A 2D sheet of NbTe₅ (space group Cmcm) (1 monolayer) was studied in r2SCAN+SOC, where its mean density of states in a window of roughly ±0.2 eV centred on E_F equals 0.399 states/eV per atom. Ti₈MnWCo₂ (space group C2/m) was studied in mBEEF, where its mean density of states in a window of roughly ±0.4 eV centred on E_F equals 1.197 states/eV per atom. Within DFT (PBEsol), NbMo3Al4 (space group I4mm) is found to have a mean density of states in a window of roughly ±0.4 eV centred on E_F of 0.650 states/eV per atom, a shear modulus (VRH average) of 80.97 GPa, a Hill-averaged Young's modulus of 209.1 GPa, a highest Γ-point phonon frequency of the simulation cell of 352.9 1/cm, an energy relative to the composition-weighted average of MoAl and NbAl in their P4/nmm forms of 10.99 meV/atom and a Poisson's ratio (Voigt–Reuss–Hill average) of 0.291. Arᵢ⁰ in SrZnB₂O₅ (space group C2) (pure-element reservoirs, 27-atom supercell) was studied in DFT (PBEsol), where its formation energy E_f equals 2.73 eV.